First-principles data

At the r²SCAN ΔSCF level, a Zn atom (with a share of the trapped electrons; neighbours O at 1.83 and 1.87 Å; nearest metal In at 2.59 Å; 2.25 Å from the defect) at an O vacancy (charge 0; the missing O was bonded to 2 In and 1 Zn; nearest metals In at 1.8 Å, Zn at 2.2 Å, In at 2.5 Å, Ga at 3.3 Å and In at 3.6 Å) in InGaZnO4 (amorphous, low density, 4.75 g/cm³) (remark: not checked against measurements; a learned potential made the glass; includes a lasting rearrangement of the glass) shows a Zn 2p core-level binding energy shift relative to the Zn average in the defect-free film of -0.07 eV.